At the DFT (r2SCAN) level, TiSi4C5 in I-4, No. 82 (biaxial ε_∥ = +2.4%, (001) plane) shows a total (electronic + ionic) dielectric constant of 13.

According to PET-MAD-S 1.6 (machine-learned potential), Ru2Ge3 in P-4c2, No. 116 (pressure: 3 GPa) has a lowest ω_opt(Γ) (< 0 if imaginary) of 21.41 1/cm.